Calculated properties

r²SCAN+rVV10 run on hydroxylated m-HfO2(-111) with 2.3 terminal and 2.3 bridging OH groups per nm², reaction O-H* + SiMe3(NHSiMe3) → O-SiMe3* + SiMe3(NH2) (first ligand exchange), 1.31 nm² cell (remark: other bonds change too) finished: interatomic distance of the newly created Si-O bond in the reaction product = 1.66 Å
BEEF-vdW on rev-vdW-DF2 geometries run on clean Ta(110), ordered monolayer of the carboxylic acid C12H22O2 (R-COOH → RCOO* + ½ H2, R = undec-10-enyl), 3.72 molecules per nm², 2 per cell (remark: this kind of calculation missed its lab check; such changes were mostly too negative; a carboxylate has bent over, and binds through its carbon too) finished: work-function modification Δϕ due to the coating = -1.02 eV
GGA-PBEsol run on polar orthorhombic (Pca21) ZrO2 with Ca on 6.25% of the cation sites and compensating vacancies on 3.12% of the O sites, (111) film at 0% biaxial strain, one quasi-random Zr30Ca2O62 cell, uniform polarization reversal with oxygen crossing the cation planes, through Pbcm (remark: the same calculation in r2SCAN+rVV10 missed its lab check; the polar phase is strongly distorted; real films switch at far lower fields) finished: intrinsic coercive field from the maximum slope of the switching path, forward = 14.8 MV/cm, theoretical intrinsic coercivity from the steepest slope of the polarization-reversal path, backward = 18.7 MV/cm
GGA-PBEsol run on diffusion of the Ni self-interstitial along the coincidence interface of Si-terminated NiSi2(111) with O-terminated α-quartz SiO2(0001), matched at 7:4 surface cells, rotated by 19.1°, SiO2 strained by 2.4% and 2.4% (remark: the same calculation in r2SCAN missed its lab check; an idealized interface) finished: ΔEm ([-101]) = 1.73 eV, ΔEm ([1-21]) = 1.73 eV